First-principles data

- AgAu4Mn (space group No. 123), (101) slab, film 9.4 angstroms in thickness: HSEsol (remark: not the ground state) largest local magnetic moment (spin contribution) 4.508 μB
- CuTa, (101)-oriented slab, slab thickness ca. 10 Å, Miller indices {221} in the underlying cubic lattice, Ag substitution at the outermost Cu positions: GGA-PBEsol mean nearest-neighbor separation 2.612 Å, separation of the outermost nuclei along the surface normal 9.943 Å, substituent–host nearest-neighbor distance in the film 2.614 Å
- AlLaMgNi, (110)-oriented slab, around 8 Å in thickness, indices relative to the ordered structure's axes: TASK theoretical E_g 0.00 eV
- MgCuAs (space group P3m1): r²SCAN unit-cell edge length a 4.142 Å, c 7.446 Å, ρ 4.886 g/cc, mean nearest-neighbor separation 2.515 Å, shortest interatomic distance 2.392 Å